CuBiTe2 in R3m, at 1 GPa
functional: PBE
relative change in volume ΔV/V_0: -2.941 %

TaZrCN in P3m1, +2.4% uniaxial strain along [1-100]
functional: PBE
electronic density of states near the Fermi level (within about 0.2 eV): 0.738 states/eV per atom
mean Fermi speed: 2.913 10⁵ m/s
strain energy per atom: 8.292 meV per atom
uniaxial stress (+ tensile, − compressive): 9.407 GPa

W3NbS4Te4 in P3m1, -1.2% (0001) biaxial strain
functional: PBE+D3(BJ)
remark: doubtful
electronic density of states near the Fermi level (within about 0.4 eV): 0.280 states/eV per atom

TiMoCo4 in R-3m
functional: WC
total magnetic moment per atom: 0.38 μB/atom